Calculated properties

| formula | space group | case | functional | remark | result |
|---|---|---|---|---|---|
| baddeleyite-type hafnium dioxide | - | vacancy–tin complex (V_O–Sn_Hf), charge -2, on the O site with 3 Hf at 2.04 to 2.14 Å, atom: O with 2 Hf at 1.98 to 2.08 Å and 1 Sn at 2.16 Å, 2.2 Å from the defect | r2SCAN ΔSCF | such values missed their lab check | O 1s binding energy shift with respect to the corresponding site in the pristine bulk -0.92 eV; O 1s core-level binding energy shift relative to the average over O sites in the perfect crystal -1.16 eV; initial-state component of the oxygen 1s XPS chemical shift, referenced to the same crystallographic site in the defect-free host -0.68 eV; final-state contribution to the O 1s core-level shift relative to the same site in the perfect crystal -0.24 eV |
| bixbyite indium sesquioxide | - | molybdenum–aluminum complex (Mo_In–Al_In), charge state +3, C1 symmetry | HSE06 at r2SCAN's lattice | the structure may be metastable in r2SCAN; further local modes may be missing | shortest Al–O bond length at the defect 1.848 angstrom |
| amorphous InGaZnO_x (In/Ga/Zn molar ratio 1/3/6) | - | O atom (bonded to 1 Ga and 3 Zn at 1.88 to 2.10 Å) (the lower in coupling of 2 such), melt-quench model no. 8, without defects | DFT-r2SCAN | such values missed their lab check; a learned potential made the glass | C_Q(¹⁷O) -1.86 MHz; EFG asymmetry parameter η 0.54 |
| orthorhombic titanium disilicide | Cmcm, no. 63 | Br at a vacancy trap on the Ti sublattice, bromine absorbed from gaseous Br2 at a site bordered by 8 Si, counting the cost of creating the vacancy by moving one Ti to its elemental phase | PBEsol on rescaled r2SCAN geometries | not checked against measurements | solution energy E_sol excluding zero-point energy 6.57 eV; energy of solution corrected for zero-point vibrations using r2SCAN frequencies 6.59 eV |
| H3PO4 + Si(OH)3(NHSiF3) reaction leading to Si(OH)3(NH2) + SiF3(OP(O)(OH)2) in an aqueous medium | - | 1 mol dm⁻³ in pure water, undissociated forms, no explicit solvent | ωB97M-V/C-PCM//B3LYP-D4 | checked against only a few measurements | Δ_rG(25 °C) -9.8 kJ mol⁻¹ |
| bond-breaking step that turns adsorbed CH3NHC into adsorbed CH2NHC plus hydrogen adatom on Co/Si-terminated CoSi2(110) | - | - | r2SCAN+rVV10//rev-vdW-DF2 | not checked against measurements | reaction energy at infinite separation of the adsorbed species 0.14 eV |
| AlP (F-43m) with S on 3.12% of the P sites (7.6×10²⁰ cm⁻³) | - | periodic array of neutral dopants, at the undoped r2SCAN lattice, no spin-orbit coupling | HSE06 on r2SCAN geometries | not checked against measurements | no. of mobile electrons per dopant atom 1; calculated band gap E_g of the undoped host 2.285 eV |
| a bilayer of HfSSe (Se-Hf-S from the bottom) on GaSe in AbbA BcA stacking | - | sites lettered from the bottom, anions in capitals, strained to a common lattice | DFT (LDA) | not checked against measurements | E_v vs. top-surface vacuum level -5.870 eV; E_C − E_vac,top -5.246 eV |